Within PBEsol on HSE06 geometries, the Mn-Cd pair (Mn_Ga–Cd_Ga) in gallium nitride (charge 0, spin 3/2, about Cs symmetry, nucleus: Ga with 4 N at 1.94 to 1.95 Å, 3.22 Å from the atom with the most spin, mean of 2 alike) is found to have a nuclear quadrupole coupling constant (NQCC) of gallium-69 of 4.19 MHz and a Voronoi atomic spin population ρ of 0.017 electrons.